compound & case & theory & remark & result \\
\hline
amorphous In-Ga-Zn oxide (In:Ga:Zn = 3:1:2) & O atom (bonded to 2 In and 1 Zn; 3.06 Å from the defect) at an O vacancy (charge +2; the missing O was bonded to 2 In and 1 Zn; nearest metals Zn at 2.2 Å, In at 2.6 Å, In at 2.6 Å, Zn at 2.9 Å and In at 3.1 Å) & HSE06 on r2SCAN geometries & such values missed their lab check; a learned potential made the glass & ¹⁷O NMR quadrupolar coupling parameter C_Q 5.71 MHz \\
Ga-Zn-O in the amorphous phase (Ga:Zn at. ratio 1:2) & O atom (bonded to 1 Ga and 3 Zn; 3.29 Å from the defect) at interstitial H (charge +1; as a hydroxyl; nearest metals Zn at 2.3 Å, Zn at 2.4 Å, Ga at 2.5 Å, Zn at 2.5 Å and Zn at 2.5 Å) & DFT-r2SCAN & such values missed their lab check; a learned potential made the glass & ¹⁷O NMR quadrupolar coupling parameter C_Q -2.64 MHz; quadrupole asymmetry parameter η 0.22 \\
amorphous In-Ga-Zn-O (In:Ga:Zn = 2:1:2) & O atom (bonded to 4 Zn at 1.94 to 2.02 Å), defect-free, quenched sample 5 & DFT-r2SCAN & such values missed their lab check; a learned potential made the glass & ¹⁷O NMR quadrupolar coupling parameter C_Q -1.98 MHz; quadrupole asymmetry parameter η 0.52 \\
amorphous In-Ga-Zn-O (In:Ga:Zn = 10:1:1) & O atom (bonded to 3 In; 3.02 Å from the defect) at an O vacancy holding one H (charge -1; as H on metal; the missing O was bonded to 3 In and 1 Ga; nearest metals In at 1.8 Å, Ga at 1.9 Å, In at 2.4 Å, In at 2.8 Å and In at 3.4 Å) & DFT-r2SCAN & such values missed their lab check; a learned potential made the glass; it may ionize in a larger cell; metals trap two of the electrons, and in HSE06 such forms are almost never as stable as charge +1 & ¹⁷O NMR quadrupolar coupling parameter C_Q 5.83 MHz; quadrupole asymmetry parameter η 0.15 \\
amorphous In-Ga-Zn-O (In:Ga:Zn = 5:1:6) & O atom (bonded to 3 In and 1 Ga; 3.87 Å from the defect) at an O vacancy with one H 3.7 Å away (charge -1; as H on metal; the missing O was bonded to 2 In and 2 Zn; the metals nearest to the vacant site are Zn at 1.8 Å, In at 2.0 Å, Zn at 2.3 Å, In at 2.7 Å and In at 3.4 Å) & HSE06 on r2SCAN geometries & such values missed their lab check; a learned potential made the glass; it may ionize in a larger cell; metals trap two of the electrons, and in HSE06 such forms are almost never as stable as charge +1 & ¹⁷O NMR quadrupolar coupling parameter C_Q -1.79 MHz \\
Ga-Zn-O in the amorphous phase (Ga:Zn at. ratio 5:1) & O atom (bonded to 3 Ga and 1 Zn; 3.61 Å from the defect) at interstitial H (charge -1; as H on metal; nearest metals Ga at 1.6 Å, Ga at 1.7 Å, Ga at 2.8 Å, Ga at 3.0 Å and Ga at 3.1 Å) & HSE06 on r2SCAN geometries & such values missed their lab check; a learned potential made the glass; usually not the lowest form at this charge & ¹⁷O NMR quadrupolar coupling parameter C_Q 2.37 MHz \\
amorphous In2O3 & O atom (bonded to 3 In; 3.13 Å from the defect) at an O vacancy (charge +2; the missing O was bonded to 3 In; nearest metals In at 2.1 Å, In at 2.2 Å, In at 2.4 Å, In at 2.8 Å and In at 3.3 Å) & DFT-r2SCAN & such values missed their lab check; a learned potential made the glass & ¹⁷O NMR quadrupolar coupling parameter C_Q 6.68 MHz; quadrupole asymmetry parameter η 0.35 \\
amorphous In-Ga-Zn-O (In:Ga:Zn = 1:4:1) & O atom (bonded to 2 Ga and 1 Zn; 3.94 Å from the defect) at an O vacancy (charge 0; the missing O was bonded to 1 In and 2 Ga; nearest metals In at 1.2 Å, Ga at 1.6 Å, Ga at 3.2 Å, Ga at 3.3 Å and Ga at 3.4 Å) & DFT-r2SCAN & such values missed their lab check; a learned potential made the glass; includes a lasting rearrangement of the glass & ¹⁷O NMR quadrupolar coupling parameter C_Q -5.29 MHz; quadrupole asymmetry parameter η 0.80 \\
Ga-Zn-O in the amorphous phase (Ga:Zn at. ratio 2:1) & O atom (bonded to 2 Ga and 1 Zn; to 2 Ga without the defect; 3.55 Å from the defect) at an O vacancy holding one H (charge +1; as H on metal; the missing O was bonded to 2 Ga and 1 Zn; nearest metals Ga at 1.7 Å, Zn at 3.0 Å, Ga at 3.0 Å, Ga at 3.2 Å and Ga at 3.5 Å) & LAK on r2SCAN geometries & such values missed their lab check; a learned potential made the glass; includes a lasting rearrangement of the glass & ¹⁷O NMR quadrupolar coupling parameter C_Q 5.54 MHz \\
amorphous In-Ga-Zn-O (In:Ga:Zn = 4:1:1) & O atom (bonded to 3 In; 3.90 Å from the defect) at an O vacancy holding one H (charge -1; as H on metal; the missing O was bonded to 4 In; nearest metals In at 1.8 Å, In at 2.1 Å, In at 2.5 Å, In at 2.5 Å and Ga at 3.4 Å) & DFT-r2SCAN & such values missed their lab check; a learned potential made the glass; it may ionize in a larger cell; metals trap two of the electrons, and in HSE06 such forms are almost never as stable as charge +1 & ¹⁷O NMR quadrupolar coupling parameter C_Q 4.69 MHz; quadrupole asymmetry parameter η 0.28 \\
In-Ga-O in the amorphous phase (In:Ga at. ratio 2:1) & O atom (bonded to 2 In and 1 Ga; 3.19 Å from the defect) at an O vacancy with one H 2.6 Å away (charge -1; as H on metal; the missing O was bonded to 2 In and 1 Ga; the metals nearest to the vacant site are In at 1.4 Å, In at 1.9 Å, Ga at 2.2 Å, In at 3.4 Å and In at 3.4 Å) & DFT-r2SCAN & such values missed their lab check; a learned potential made the glass; metals trap two of the electrons, and in HSE06 such forms are almost never as stable as charge +1 & ¹⁷O NMR quadrupolar coupling parameter C_Q 3.90 MHz; quadrupole asymmetry parameter η 0.22 \\
amorphous In-Ga oxide (In:Ga = 3:1) & O atom (bonded to 3 In and 1 Ga at 1.97 to 2.34 Å), defect-free, quenched sample 8 & DFT-r2SCAN & such values missed their lab check; a learned potential made the glass; the sign means little, as η is near 1 & ¹⁷O NMR quadrupolar coupling parameter C_Q 2.03 MHz; quadrupole asymmetry parameter η 0.98 \\
Ga-Zn-O in the amorphous phase (Ga:Zn at. ratio 1:1) & O atom (bonded to 1 Ga and 3 Zn; 3.31 Å from the defect) at interstitial H (charge -1; as a hydroxyl; nearest metals Zn at 2.2 Å, Ga at 2.5 Å, Zn at 2.5 Å, Zn at 2.7 Å and Ga at 3.0 Å) & LAK on r2SCAN geometries & such values missed their lab check; a learned potential made the glass; metals trap two of the electrons & ¹⁷O NMR quadrupolar coupling parameter C_Q -2.69 MHz \\
glassy InGaZnO₄ & O atom (bonded to 2 In, 1 Ga and 1 Zn; 2.85 Å from the defect) at an O vacancy (charge +2; the missing O was bonded to 2 Ga and 1 Zn; nearest metals Zn at 2.1 Å, Ga at 2.4 Å, Zn at 2.9 Å, Ga at 2.9 Å and In at 3.1 Å) & DFT-r2SCAN & such values missed their lab check; a learned potential made the glass & ¹⁷O NMR quadrupolar coupling parameter C_Q 3.05 MHz; quadrupole asymmetry parameter η 0.54 \\
amorphous In-Ga-Zn-O (In:Ga:Zn = 4:2:3) & O atom (bonded to 1 In and 2 Ga; 3.73 Å from the defect) at an O vacancy with one H 2.2 Å away (charge -1; as H on metal; the missing O was bonded to 2 In and 2 Ga; the metals nearest to the vacant site are In at 1.5 Å, Zn at 1.7 Å, In at 2.3 Å, Ga at 2.8 Å and Ga at 3.7 Å) & HSE06 on r2SCAN geometries & such values missed their lab check; a learned potential made the glass; metals trap two of the electrons, and in HSE06 such forms are almost never as stable as charge +1; the sign means little, as η is near 1 & ¹⁷O NMR quadrupolar coupling parameter C_Q 3.35 MHz \\
In-Zn-O in the amorphous phase (In:Zn at. ratio 1:5) & O atom (bonded to 1 In and 3 Zn; 3.05 Å from the defect) at an O vacancy (charge +2; the missing O was bonded to 4 Zn; nearest metals Zn at 2.1 Å, Zn at 2.4 Å, Zn at 2.5 Å, Zn at 3.1 Å and Zn at 3.2 Å) & DFT-r2SCAN & such values missed their lab check; a learned potential made the glass; includes a lasting rearrangement of the glass & ¹⁷O NMR quadrupolar coupling parameter C_Q -3.02 MHz; quadrupole asymmetry parameter η 0.85 \\
amorphous In-Ga-Zn-O (In:Ga:Zn = 2:3:1) & O atom (bonded to 1 In, 1 Ga and 1 Zn at 1.78 to 2.09 Å), defect-free, quenched sample 8 & DFT-r2SCAN & such values missed their lab check; a learned potential made the glass & ¹⁷O NMR quadrupolar coupling parameter C_Q 4.18 MHz; quadrupole asymmetry parameter η 0.46 \\
amorphous In-Ga-Zn-O (In:Ga:Zn = 1:1:2) & O atom (bonded to 1 In, 1 Ga and 1 Zn; 3.62 Å from the defect) at two interstitial H from a split H2 (charge 0; as one H on metal and a hydroxyl; the metals nearest to either H are Zn at 1.6 Å, Zn at 2.5 Å, In at 2.6 Å, In at 2.6 Å and In at 2.8 Å) & LAK on r2SCAN geometries & such values missed their lab check; a learned potential made the glass & ¹⁷O NMR quadrupolar coupling parameter C_Q 5.25 MHz \\
amorphous In-Ga-Zn-O (In:Ga:Zn = 2:1:1) & O atom (bonded to 2 In, 1 Ga and 1 Zn; 2.74 Å from the defect) at an O vacancy holding one H (charge +1; as H on metal; the missing O was bonded to 1 In and 2 Ga; nearest metals Ga at 1.7 Å, Ga at 2.2 Å, In at 2.3 Å, In at 3.0 Å and Zn at 3.4 Å) & HSE06 on r2SCAN geometries & such values missed their lab check; a learned potential made the glass & ¹⁷O NMR quadrupolar coupling parameter C_Q -2.01 MHz \\
glassy Ga₂O₃ & O atom (bonded to 3 Ga at 1.84 to 2.10 Å) (the lower in coupling of 2 such), defect-free, quenched sample 7 & HSE06 on r2SCAN geometries & such values missed their lab check; a learned potential made the glass & ¹⁷O NMR quadrupolar coupling parameter C_Q 4.46 MHz \\
amorphous In-Ga oxide (In:Ga = 1:5) & O atom (bonded to 3 Ga; 2.68 Å from the defect) (the lower in coupling of 2 such) at an O vacancy holding two H (charge 0; as two H on metals; the missing O was bonded to 3 Ga; nearest metals Ga at 1.9 Å, Ga at 2.0 Å, Ga at 2.1 Å, Ga at 3.7 Å and Ga at 3.9 Å) & DFT-r2SCAN & such values missed their lab check; a learned potential made the glass & ¹⁷O NMR quadrupolar coupling parameter C_Q 3.67 MHz; quadrupole asymmetry parameter η 0.49 \\
amorphous In-Ga-Zn-O (In:Ga:Zn = 3:2:1) & O atom (bonded to 1 In, 2 Ga and 1 Zn at 1.86 to 2.32 Å), defect-free, quenched sample 5 & DFT-r2SCAN & such values missed their lab check; a learned potential made the glass & ¹⁷O NMR quadrupolar coupling parameter C_Q -3.21 MHz; quadrupole asymmetry parameter η 0.82 \\
amorphous In-Ga-Zn-O (In:Ga:Zn = 1:3:2) & O atom (bonded to 1 In, 1 Ga and 1 Zn at 1.83 to 2.14 Å), defect-free, quenched sample 6 & HSE06 on r2SCAN geometries & such values missed their lab check; a learned potential made the glass & ¹⁷O NMR quadrupolar coupling parameter C_Q 5.02 MHz \\
amorphous In-Zn oxide (In:Zn = 5:1) & O atom (bonded to 4 In; 2.91 Å from the defect) at an O vacancy holding one H (charge +1; as H on metal; the missing O was bonded to 3 In; nearest metals In at 1.9 Å, In at 2.0 Å, In at 2.1 Å, In at 3.6 Å and In at 3.7 Å) & HSE06 on r2SCAN geometries & such values missed their lab check; a learned potential made the glass; the sign means little, as η is near 1 & ¹⁷O NMR quadrupolar coupling parameter C_Q -3.11 MHz \\